First-principles data

## Ta–Hg pair (neutral atoms, isolated), lowest electronic state found, classical scattering by the repulsive part of the potential, Ta striking Hg at rest, by laboratory energy
scalar-relativistic r2SCAN results
remark: not checked against measurements
nuclear stopping cross section (at 190 eV): 537 eV Å²
nuclear stopping cross section (at 571 eV): 1060 eV Å²
nuclear stopping cross section (at 1902 eV): 2110 eV Å²
nuclear stopping cross section (at 5706 eV): 3730 eV Å²